{"formula": "monoclinic hafnia", "sg": "P21/c", "case": "tin replacing hafnium paired with nitrogen replacing oxygen (Sn(Hf)–N(O))", "xc": "PBE0", "remark": "the host may rearrange around N_O–Sn_Hf(+5); N_O(+5) may not be converged", "binding energy of the complex ((N(O)–Sn(Hf))⁵⁺ formed from N(O)⁵⁺ + Sn(Hf)⁰, energy cost of separating the pair) [eV]": -0.03}
{"formula": "α-quartz silicon dioxide", "case": "carbon replacing silicon paired with carbon replacing silicon (C(Si)–C(Si))", "xc": "HSE06", "remark": "the host may rearrange around C_Si–C_Si(-1)", "binding energy of the complex ((C(Si)–C(Si))⁻ formed from C(Si)⁰ + C(Si)⁰ + e⁻, energy cost of separating the pair) [eV]": 1.18}
{"formula": "α-Al2O3", "sg": "R-3c", "case": "vacancy of Al next to interstitial H", "xc": "HSE06", "remark": "the host may rearrange around v_Al–H_i(+2); v_Al(+3) can rearrange into a lower defect; the host may rearrange around v_Al(+3); v_Al can rearrange into a lower defect", "binding energy of the complex (Fermi level at the valence band maximum, energy cost of separating the pair) [eV]": 0.73}
{"formula": "4H-silicon carbide", "sg": "P63mc", "case": "scandium replacing silicon paired with arsenic replacing silicon (Sc(Si)–As(Si))", "xc": "HSE06", "binding energy of the complex ((As(Si)–Sc(Si))⁺ formed from As(Si)⁺ + Sc(Si)⁰, energy cost of separating the pair) [eV]": 0.12, "binding energy of the complex ((As(Si)–Sc(Si))⁰ formed from As(Si)⁺ + Sc(Si)⁻, energy cost of separating the pair) [eV]": 0.39}